Simulation summary

At the r2SCAN level, wurtzite GaN with Er on 50% of the cation sites (stress-free, one quasi-random Ga24Er24N48 cell, single domain) (remark: not checked against measurements) shows a piezoelectric constant e33 of 2.34 C m⁻², a piezoelectric constant e31 of -0.56 C m⁻², a piezoelectric constant e15 of -0.19 C m⁻² and a thin-film piezoelectric stress constant e31,f (clamped) of -2.17 C m⁻². According to PBEsol ΔSCF on HSE06 geometries, an N atom (bonded to 1 H at 1.01 Å and 2 Si at 1.70 to 1.74 Å; 5.1 Å from the defect's centre; 2.9 Å into the amorphous Si3N4 from the interface) at an N vacancy (charge -3; 5.8 Å into the amorphous Si3N4 from the interface) in a stack of SiO₂ over Si₃N₄ (remark: atoms' shifts narrowly missed their lab check; one small model of the interface; atoms move off their sites) has a N 1s core-level shift relative to the same atom in the defect-free structure of -0.65 eV, a ΔEB^initial(N 1s) vs. the same atom without the defect of -0.58 eV and a final-state contribution to the N 1s core-level shift relative to the same atom without the defect of -0.07 eV. According to DD-PBE0 + transition-state theory with r2SCAN prefactors, interstitial hydrogen in low-density amorphous InGaZnO₄ (5.53 g/cm³) (averaged over sites) (remark: a learned potential made the glass; not checked against measurements) has a log10(k/s⁻¹) for the lowest-barrier proton transfer between O atoms at 100 °C, q = +1 of 4.8, a log10(k/s⁻¹) for the lowest-barrier proton transfer between O atoms at 250 °C, q = +1 of 7.1 and a log10(k/s⁻¹) for the lowest-barrier proton transfer between O atoms at 400 °C, q = +1 of 8.3. According to rev-vdW-DF2, a single Ag dopant replacing a host atom 4.6 Å under the Nb(110) surface (remark: this method missed its lab check on pure metals) has an E_sub (Ag replacing Nb, solid Ag and Nb as references) of 0.47 eV.